Crystal, Space group, Functional, Formation energy [eV per atom]
MgTiCu4, F-43m, PBEsol, -0.07